Computed values

Calculations on Ge-H bond cleavage in Ge(SiH3)2F-H (SiGe cluster model) by aqueous OH⁻ (3 additional explicit H₂O, etchant at 1 mol L⁻¹, associative reaction path) with PBE0-D3(BJ)/SMD//B3LYP-D4 (remark: this method missed its lab check; ωB97M-V's barriers for Ge and SiGe are far above those from measured etch rates) yield a ΔG‡(25 °C, largest rise from reactants or any earlier minimum) of 88.4 kJ/mol and a log10 k (Eyring, per bond, k in s⁻¹, 25 °C, 1 M etchant) of -2.7. Calculations on an extra magnesium atom in porous organosilicate glass (SiCOH) with a 2:3 methyl-to-Si ratio (q = +2 e, Fermi level in mid-gap, arithmetic mean over the global-minimum sites of the cells) with HSE06 on r2SCAN geometries (remark: not checked against measurements; the glass is a bond-switching model) yield a solution energy with a gas-phase Mg atom as reference of -1.29 eV. Calculations on the N_O–H_i complex in C-type yttrium oxide (charge 0, atom: Y with 5 O at 2.26 to 2.30 Å, 1 N at 2.31 Å and 1 H at 2.35 Å, 2.3 Å from the defect) with PBEsol ΔSCF on r2SCAN geometries (remark: such values missed their lab check, which had only other elements) yield an Y 3d binding energy shift with respect to the corresponding site in the pristine bulk of -0.26 eV and an Y 3d core-level binding energy shift relative to the average over Y sites in the perfect crystal of -0.28 eV. Calculations on the alloy Ir0.5Rh0.5 with atoms randomly distributed on an fcc lattice with r2SCAN meta-GGA yield a mean Bader charge per Rh atom of 0.07 e and a mean Bader charge per Ir atom of -0.07 e. With LDA on r2SCAN+rVV10 geometries, we obtain for a free-standing (001) slab of polar orthorhombic (Pca21) ZrO2 with 6 cation layers (polar direction [001], H2O taken up on top and bottom (4 each per 27 Å² cell), faces identified by the polarization of the freshly cut slab) (remark: not checked against measurements) a bulk energy of the parent phase with respect to monoclinic P21/c bulk of 40.1 meV per cation. Calculations on (1-ethyl-1,4-cyclohexadiene)(ethylbenzene)ruthenium adsorbed on a full inhibitor layer of acetic acid (bound by AcOH + OH* → C2H3O2* + H2O; 0.7 per nm²) on methylated a-SiO2 (SiOCH model) with 2.8 Si-CH3 and 1.4 OH per nm² (1.45 nm² supercell) with ωB97M-V//r2SCAN+rVV10 (remark: not checked against measurements; crowded by its periodic images; one patch of a glass that a learned potential made; the slab may have a lower form) yield a molecular adsorption energy, E(surface + molecule) − E(surface) − E(molecule) of -0.90 eV. Calculations on Cl_O in an amorphous-SiO2 stack between Ru(0001) electrodes carrying 1.1×10¹⁴ additional O per cm² (9.8 angstrom from the electrode's outer atomic plane at interface no. 2, inside non-crystalline SiO2, bonding partners 2 Si, 10.5×10¹³ per square centimetre) with LAK (remark: one site in one model; the defect moves or rebonds away from this site; another charge is nearly as low) yield a charge state of the defect when the electrode sets the Fermi level of 0.00 e, an electron transfer to the electrode from the defect (QTAIM/Bader), number of electrons of -0.01 and a QTAIM atomic charge of Cl of -0.79 e. With HSE06 hybrid DFT, we obtain for P_N in GaN (gallium nitride) (charge +1, spin 1/2, about C1 symmetry, nucleus: N with 4 Ga at 1.93 to 1.97 Å, 3.2 Å from the atom with the most spin) (remark: the sign means little, as η is near 1) a quadrupolar coupling constant C_Q for nitrogen-14 of 0.42 MHz and a η_Q of 0.93.